We ran vdW-DF2 on Ga substituting for Sn (next to 8 In and 4 Sn) in In4Sn5 (space group I4/mmm) (1 in 15) (remark: doubtful) and found that its density of states within about 0.4 eV of the Fermi level is 0.467 states/eV per atom.
When N substituting for S (next to 3 In and 1 Rh) in RhIn2S4 (space group Imma) (1 in 16) is calculated with r2SCAN, the density of states within about 0.4 eV of the Fermi level is 0.236 states/eV per atom.
We ran r2SCAN on orthorhombic TaRuSi (space group Pnma) and found that its energy of formation is -0.71 eV per atom.
When PbGeGa2F10 (space group C2) is calculated with AM05, the mean electron mass is 0.62 electron masses.
We ran PBEsol on the (11-20) face of hexagonal yttrium fluoroselenide (YSeF) (space group P6_3/mmc) (7.9-Å-thick slab) and found that its calculated smallest direct gap is 2.040 eV.
We ran r2SCAN on gold substituting for copper in orthorhombic copper(II) tantalate (CuTa2O6) (space group Imm2) (substituted fraction x = 1/4) and found that its lattice constant a is 5.662 Å, its lattice constant b is 7.461 Å, its lattice constant c is 5.284 Å, its mean distance from the doped site to its 5 nearest neighbours is 2.158 Å and its change in volume per atom is 2.798 %.
When a (110)-oriented tetragonal Ni3ZnAl2 surface (space group P4/mmm) (8.1-Å-thick slab) is calculated with LDA (remark: doubtful: it includes the strain energy of another functional's geometry), the surface energy is 1.97 J/m².
We ran r2SCAN on orthorhombic calcium orthostannate (Ca2SnO4) (space group Pbam) and found that its calculated band gap is 3.46 eV. As measured, Ca2SnO4 (Pbam) has a band gap of 5.05 eV.
We ran SevenNet-0 (machine-learned potential) on P substituting for As in La4BiAs2 (space group P21/m) (1 in 8) and found that its substitution energy is -0.30 eV.
When a sheet of orthorhombic NbTe5 (space group Cmcm) (1-layer slab) is calculated with LDA, the density of states within about 0.2 eV of the Fermi level is 0.427 states/eV per atom.
We ran HSE06 on palladium substituting for germanium in tetragonal Hf3Ge2 (space group P4/mbm) (substituted fraction x = 1/12) and found that its density of states within about 0.4 eV of the Fermi level is 0.532 states/eV per atom.
We ran PBEsol on iron substituting for iridium in orthorhombic La2IrGe3 (space group Fmmm) (substituted fraction x = 1/4) and found that its substitution energy is 1.28 eV.